Relaxed structures from a DFT study of these cases:
- H2 adsorbed on AlN(0001), with NH2 on three in four of the top Al atoms and NH3 on the rest, carrying the product of Mo(MeCp)(CO)2(NO) → Mo(MeCp)(CO)(NO)* + CO
- the reaction Mo(MeCp)(CO)(NO)* + H2 → Mo(MeCp)(CO)(NO)(H2) (which leaves the surface) on AlN(0001), with NH2 on three in four of the top Al atoms and NH3 on the rest, carrying the product of Mo(MeCp)(CO)2(NO) → Mo(MeCp)(CO)(NO)* + CO
- the reaction Mo(MeCp)(CO)(NO)* + H2 → MoH(CO)(NO)* + MeCpH on AlN(0001), with NH2 on three in four of the top Al atoms and NH3 on the rest, carrying the product of Mo(MeCp)(CO)2(NO) → Mo(MeCp)(CO)(NO)* + CO

They can include metastable forms and reference structures, such as a clean host or a free molecule. Learned potentials proposed many of the starting structures, and made any amorphous part.

A slab (Al48C7H45MoN61O2), relaxed in r2SCAN+rVV10 with the first 57 atoms held:
164
Lattice="10.7517 0 0 -5.3759 9.3113 0 0 0 32.5" pbc="T T F"
H 1.787 0.009 6
H -0.886 1.552 6
H 1.786 3.095 6
H 7.163 3.113 6
H 4.49 4.656 6
H 1.787 6.216 6
H 7.163 6.199 6
H -0.885 7.759 6
H 1.787 9.303 6
N 7.169 0.002 7.022
N 4.48 1.552 7.023
N 9.854 1.552 7.022
N 1.793 3.106 7.022
N 7.169 3.103 7.022
N -0.896 4.656 7.023
N 4.478 4.656 7.022
N -3.583 6.209 7.023
N 1.793 6.206 7.022
N -0.897 7.76 7.023
N 4.48 7.759 7.023
N -3.583 9.31 7.023
Al 3.621 0.063 7.587
Al 0.896 1.552 7.617
Al 6.199 1.552 7.587
Al 3.62 3.04 7.587
Al -1.755 3.167 7.587
Al 0.823 4.656 7.587
Al 6.272 4.656 7.617
Al -1.755 6.144 7.587
Al 3.62 6.271 7.587
Al 0.896 7.76 7.617
Al 6.199 7.759 7.587
Al 3.621 9.248 7.587
N 3.584 0 9.482
N 8.96 0 9.482
N 0.896 1.552 9.482
N 6.272 1.552 9.482
N -1.792 3.104 9.482
N 3.584 3.104 9.482
N 0.896 4.656 9.482
N 6.272 4.656 9.482
N -1.792 6.208 9.482
N 3.584 6.208 9.482
N -4.48 7.759 9.482
N 0.896 7.759 9.482
Al 1.792 0 10.07
Al 7.168 0 10.07
Al -0.896 1.552 10.07
Al 4.48 1.552 10.07
Al 1.792 3.104 10.07
Al 7.168 3.104 10.07
Al -0.896 4.656 10.07
Al 4.48 4.656 10.07
Al -3.584 6.208 10.07
Al 1.792 6.208 10.07
Al -0.896 7.759 10.07
Al 4.48 7.759 10.07
N 1.791 0.006 11.948
N 1.785 3.101 11.95
N 7.169 3.109 11.948
N 4.483 4.652 11.946
N 1.793 6.214 11.949
N -0.891 7.76 11.949
N 1.788 9.308 11.949
N -0.89 1.549 11.954
N 4.479 1.551 11.961
N -0.896 4.655 11.954
N 7.162 6.207 11.951
N 4.482 7.758 11.96
Al 8.953 0.001 12.561
Al 0.9 1.55 12.586
Al 6.281 1.555 12.562
Al 3.576 3.109 12.56
Al 8.96 3.099 12.564
Al 0.901 4.661 12.562
Al 6.27 4.653 12.579
Al -1.795 6.211 12.554
Al 3.585 6.198 12.563
Al -4.472 7.767 12.566
Al 0.897 7.76 12.584
Al -1.797 9.303 12.562
N 6.279 1.562 14.442
N -1.784 3.097 14.446
N 3.565 3.103 14.439
N 0.9 4.672 14.442
N -1.799 6.211 14.427
N 3.594 6.192 14.444
N -1.8 9.3 14.448
N 3.571 9.304 14.441
N 0.905 1.545 14.47
N 6.269 4.653 14.454
N -4.468 7.781 14.455
N 0.895 7.759 14.464
Al 4.477 1.552 14.951
Al -0.897 4.661 14.977
Al 7.164 6.205 15.05
Al 4.479 7.756 14.967
Al 1.809 0.014 15.104
Al 7.157 0.005 15.088
Al 9.855 1.537 15.067
Al 1.773 3.115 15.079
Al 7.177 3.112 15.093
Al 4.484 4.631 15.085
Al 1.804 6.218 15.079
Al -0.896 7.747 15.075
N 7.024 0.029 16.931
N 9.888 1.353 16.897
N 4.507 1.472 16.86
N 1.59 3.127 16.903
N 7.311 3.193 16.932
N 4.523 4.452 16.913
N -0.923 4.733 16.908
N 7.057 6.208 16.904
N 1.943 6.326 16.924
N -0.869 7.636 16.931
N 4.485 7.677 16.905
H 0.763 0.386 17.114
H 5.303 0.873 17.135
N -3.668 9.275 17.056
H 4.651 2.41 17.244
H -1.812 4.337 17.237
H 7.06 5.233 17.206
H -0.858 5.734 17.185
H 5.296 7.102 17.192
H 3.59 7.249 17.193
H -3.83 8.274 17.192
H 3.663 1.083 17.285
H -0.138 4.181 17.27
H -0.051 8.135 17.273
H 4.564 8.618 17.296
H 9.06 1.039 17.381
H 8 2.629 17.407
H 3.747 4.074 17.437
H 2.553 5.648 17.363
H -2.891 6.606 17.377
H -1.641 8.068 17.432
H 7.21 0.863 17.468
H -0.398 2.057 17.452
H 1.756 2.316 17.485
H 6.486 3.274 17.511
H 1.828 3.94 17.452
H 5.087 5.018 17.529
H 1.117 6.44 17.497
H 1.935 8.521 17.451
H 6.267 6.707 19.197
Mo 2.042 0.327 19.4
N 3.274 1.619 19.449
C 0.644 1.654 19.576
O 4.105 2.462 19.63
H -1.824 6.921 19.551
H 7.127 1.611 19.852
H 7.862 1.726 19.887
O -0.179 2.434 19.86
C -3.999 7.351 19.915
C -2.585 7.487 20.067
H 4.071 8.029 20.141
C -4.655 8.194 20.83
C 4.623 8.303 21.042
C -2.374 8.444 21.1
H 9.708 0.004 21.326
H -1.415 8.772 21.475
C -3.644 8.895 21.564
H 4.305 7.628 21.841
H 1.553 0.285 22.364

A slab (Al48C7H45MoN61O2), relaxed in r2SCAN+rVV10 with the first 57 atoms held:
164
Lattice="10.7517 0 0 -5.3759 9.3113 0 0 0 32.5" pbc="T T F"
H 1.787 0.009 6
H -0.886 1.552 6
H 1.786 3.095 6
H 7.163 3.113 6
H 4.49 4.656 6
H 1.787 6.216 6
H 7.163 6.199 6
H -0.885 7.759 6
H 1.787 9.303 6
N 7.169 0.002 7.022
N 4.48 1.552 7.023
N 9.854 1.552 7.022
N 1.793 3.106 7.022
N 7.169 3.103 7.022
N -0.896 4.656 7.023
N 4.478 4.656 7.022
N -3.583 6.209 7.023
N 1.793 6.206 7.022
N -0.897 7.76 7.023
N 4.48 7.759 7.023
N -3.583 9.31 7.023
Al 3.621 0.063 7.587
Al 0.896 1.552 7.617
Al 6.199 1.552 7.587
Al 3.62 3.04 7.587
Al -1.755 3.167 7.587
Al 0.823 4.656 7.587
Al 6.272 4.656 7.617
Al -1.755 6.144 7.587
Al 3.62 6.271 7.587
Al 0.896 7.76 7.617
Al 6.199 7.759 7.587
Al 3.621 9.248 7.587
N 3.584 0 9.482
N 8.96 0 9.482
N 0.896 1.552 9.482
N 6.272 1.552 9.482
N -1.792 3.104 9.482
N 3.584 3.104 9.482
N 0.896 4.656 9.482
N 6.272 4.656 9.482
N -1.792 6.208 9.482
N 3.584 6.208 9.482
N -4.48 7.759 9.482
N 0.896 7.759 9.482
Al 1.792 0 10.07
Al 7.168 0 10.07
Al -0.896 1.552 10.07
Al 4.48 1.552 10.07
Al 1.792 3.104 10.07
Al 7.168 3.104 10.07
Al -0.896 4.656 10.07
Al 4.48 4.656 10.07
Al -3.584 6.208 10.07
Al 1.792 6.208 10.07
Al -0.896 7.759 10.07
Al 4.48 7.759 10.07
N 1.791 0.005 11.948
N 1.786 3.101 11.95
N 7.168 3.108 11.948
N 4.483 4.652 11.947
N 1.793 6.214 11.949
N -0.891 7.761 11.949
N 1.788 9.308 11.949
N -0.89 1.549 11.954
N 4.479 1.55 11.961
N -0.896 4.656 11.953
N 7.162 6.207 11.951
N 4.482 7.758 11.959
Al 8.953 0 12.56
Al 0.9 1.55 12.585
Al 6.28 1.555 12.563
Al 3.576 3.109 12.562
Al 8.959 3.1 12.563
Al 0.901 4.661 12.561
Al 6.27 4.653 12.579
Al -1.795 6.212 12.553
Al 3.585 6.198 12.563
Al -4.473 7.768 12.566
Al 0.896 7.76 12.584
Al -1.798 9.304 12.564
N 6.278 1.562 14.444
N -1.785 3.098 14.444
N 3.566 3.103 14.442
N 0.9 4.672 14.439
N -1.798 6.212 14.426
N 3.595 6.192 14.444
N 3.571 9.302 14.439
N 0.905 1.545 14.469
N 6.269 4.652 14.454
N -4.468 7.781 14.456
N 0.894 7.759 14.463
N -1.8 9.301 14.452
Al 4.477 1.553 14.958
Al -0.897 4.661 14.975
Al 7.164 6.204 15.045
Al 4.479 7.755 14.971
Al 1.807 0.014 15.108
Al 7.158 0.005 15.085
Al 9.854 1.537 15.06
Al 1.772 3.115 15.079
Al 7.177 3.111 15.094
Al 4.484 4.631 15.086
Al 1.804 6.218 15.077
Al -0.897 7.747 15.077
N 7.029 0.024 16.926
N 9.886 1.354 16.887
N 4.508 1.471 16.871
N 1.583 3.126 16.902
N 7.312 3.19 16.935
N 4.535 4.464 16.914
N -0.91 4.726 16.906
N 7.077 6.207 16.9
N 1.944 6.323 16.922
N -0.871 7.638 16.935
N 4.487 7.675 16.911
H 0.751 0.378 17.113
H 5.302 0.87 17.144
N -3.676 9.274 17.06
H -1.791 4.323 17.244
H 7.085 5.23 17.197
H -0.848 5.724 17.19
H 5.296 7.106 17.208
H 3.593 7.243 17.199
H -3.828 8.272 17.2
H 3.663 1.083 17.296
H 4.652 2.407 17.257
H -0.114 4.175 17.251
H -2.85 6.596 17.345
H -0.049 8.134 17.275
H 4.558 8.615 17.304
H 9.059 1.036 17.37
H -0.403 2.057 17.445
H 7.998 2.627 17.415
H 2.555 5.644 17.357
H -1.64 8.076 17.435
H 1.936 8.511 17.442
H 7.207 0.854 17.47
H 1.737 2.302 17.47
H 6.484 3.281 17.509
H 1.87 3.918 17.457
H 3.783 4.084 17.469
H 5.117 5.032 17.512
H 1.117 6.429 17.495
H 6.691 6.607 19.213
Mo 2.017 0.365 19.404
N 3.152 1.743 19.413
C 0.535 1.595 19.587
O 3.912 2.657 19.567
H 6.138 0.155 19.814
H -1.5 7.201 19.781
O -0.326 2.323 19.888
C -3.728 7.323 19.949
H 5.746 0.768 19.972
C -2.374 7.662 20.216
C -4.564 8.111 20.762
H 5.108 8.081 20.781
C -2.394 8.683 21.217
C -3.747 8.974 21.567
H -1.527 9.15 21.66
H 0.197 1 22.441
C 1.161 0.547 22.675
H 1.874 1.351 22.861
H -4.327 9.287 23.601

A slab (Al48C7H43MoN61O2), relaxed in r2SCAN+rVV10 with the first 57 atoms held:
162
Lattice="10.7517 0 0 -5.3759 9.3113 0 0 0 32.5" pbc="T T F"
H 1.787 0.009 6
H -0.886 1.552 6
H 1.786 3.095 6
H 7.163 3.113 6
H 4.49 4.656 6
H 1.787 6.216 6
H 7.163 6.199 6
H -0.885 7.759 6
H 1.787 9.303 6
N 7.169 0.002 7.022
N 4.48 1.552 7.023
N 9.854 1.552 7.022
N 1.793 3.106 7.022
N 7.169 3.103 7.022
N -0.896 4.656 7.023
N 4.478 4.656 7.022
N -3.583 6.209 7.023
N 1.793 6.206 7.022
N -0.897 7.76 7.023
N 4.48 7.759 7.023
N -3.583 9.31 7.023
Al 3.621 0.063 7.587
Al 0.896 1.552 7.617
Al 6.199 1.552 7.587
Al 3.62 3.04 7.587
Al -1.755 3.167 7.587
Al 0.823 4.656 7.587
Al 6.272 4.656 7.617
Al -1.755 6.144 7.587
Al 3.62 6.271 7.587
Al 0.896 7.76 7.617
Al 6.199 7.759 7.587
Al 3.621 9.248 7.587
N 3.584 0 9.482
N 8.96 0 9.482
N 0.896 1.552 9.482
N 6.272 1.552 9.482
N -1.792 3.104 9.482
N 3.584 3.104 9.482
N 0.896 4.656 9.482
N 6.272 4.656 9.482
N -1.792 6.208 9.482
N 3.584 6.208 9.482
N -4.48 7.759 9.482
N 0.896 7.759 9.482
Al 1.792 0 10.07
Al 7.168 0 10.07
Al -0.896 1.552 10.07
Al 4.48 1.552 10.07
Al 1.792 3.104 10.07
Al 7.168 3.104 10.07
Al -0.896 4.656 10.07
Al 4.48 4.656 10.07
Al -3.584 6.208 10.07
Al 1.792 6.208 10.07
Al -0.896 7.759 10.07
Al 4.48 7.759 10.07
N 1.791 0.005 11.947
N 1.786 3.101 11.95
N 7.169 3.109 11.948
N 4.484 4.652 11.947
N 1.793 6.214 11.949
N -0.891 7.76 11.949
N 1.788 9.308 11.949
N -0.89 1.549 11.954
N 4.479 1.551 11.961
N -0.896 4.655 11.954
N 7.162 6.207 11.951
N 4.482 7.758 11.959
Al 8.953 0.001 12.561
Al 0.9 1.55 12.585
Al 6.281 1.555 12.563
Al 3.576 3.109 12.561
Al 8.959 3.099 12.564
Al 0.901 4.661 12.562
Al 6.27 4.653 12.579
Al -1.795 6.212 12.554
Al 3.585 6.198 12.563
Al -4.472 7.767 12.566
Al 0.897 7.76 12.584
Al -1.797 9.303 12.562
N 6.279 1.562 14.444
N -1.785 3.098 14.446
N 3.565 3.103 14.44
N 0.9 4.673 14.441
N -1.799 6.211 14.427
N 3.595 6.192 14.444
N -1.8 9.3 14.449
N 3.57 9.304 14.44
N 0.905 1.545 14.468
N 6.269 4.652 14.455
N -4.468 7.781 14.455
N 0.895 7.76 14.464
Al 4.477 1.553 14.953
Al -0.897 4.661 14.976
Al 7.164 6.205 15.049
Al 4.479 7.756 14.968
Al 1.809 0.015 15.104
Al 7.157 0.005 15.088
Al 9.855 1.537 15.064
Al 1.772 3.115 15.079
Al 7.177 3.111 15.095
Al 4.484 4.631 15.085
Al 1.804 6.218 15.078
Al -0.897 7.747 15.075
N 7.024 0.03 16.932
N 9.887 1.351 16.891
N 4.503 1.468 16.863
N 1.586 3.127 16.902
N 7.31 3.19 16.935
N 4.525 4.455 16.913
N -0.92 4.733 16.907
N 7.06 6.207 16.904
N 1.944 6.326 16.924
N -0.869 7.635 16.931
N 4.487 7.675 16.905
H 0.76 0.386 17.111
H 5.297 0.867 17.138
N -3.67 9.276 17.055
H -1.807 4.337 17.24
H 7.063 5.233 17.206
H -0.855 5.734 17.184
H 5.298 7.102 17.192
H 3.592 7.246 17.194
H -3.829 8.275 17.194
H 3.657 1.079 17.284
H 4.647 2.404 17.252
H -0.133 4.181 17.267
H -0.05 8.133 17.273
H 4.564 8.615 17.299
H 9.056 1.033 17.369
H 8.002 2.633 17.415
H 3.756 4.072 17.444
H 2.553 5.647 17.361
H -2.887 6.605 17.376
H -1.64 8.067 17.433
H 7.206 0.866 17.466
H -0.407 2.056 17.451
H 1.745 2.312 17.482
H 6.484 3.276 17.511
H 1.837 3.934 17.453
H 5.092 5.021 17.526
H 1.118 6.439 17.496
H 1.937 8.523 17.453
H 6.318 6.691 19.205
Mo 2.031 0.339 19.401
N 3.239 1.654 19.442
C 0.609 1.641 19.57
O 4.052 2.515 19.611
H -1.779 6.965 19.571
O -0.228 2.408 19.848
C -3.964 7.348 19.921
C -2.555 7.517 20.079
H 4.092 7.933 20.136
C -4.645 8.182 20.828
C 4.629 8.256 21.03
C -2.371 8.485 21.109
H 4.308 9.267 21.278
H -1.423 8.836 21.488
C -3.654 8.91 21.563
H 4.327 7.599 21.85
H 1.522 0.299 22.36

A molecule (C7H9MoNO2), relaxed in r2SCAN+rVV10:
20
C7H9MoNO2
Mo 0.211 1.059 -0.355
C 1.117 -1.005 0.327
C -0.298 -1.145 0.394
C -1.094 -1.464 1.616
C -0.803 -1.008 -0.927
C 0.3 -0.794 -1.81
C 1.484 -0.803 -1.036
H 1.793 -1.067 1.166
H -0.628 -1.056 2.512
H -1.168 -2.547 1.74
H -2.106 -1.066 1.547
H -1.842 -1.078 -1.211
H 0.243 -0.673 -2.881
H 2.487 -0.66 -1.407
C -0.881 1.804 1.104
O -1.52 2.176 1.989
N 1.53 2.241 -0.033
O 2.458 2.927 0.196
H -0.338 1.967 -1.79
H -0.944 2.193 -1.141
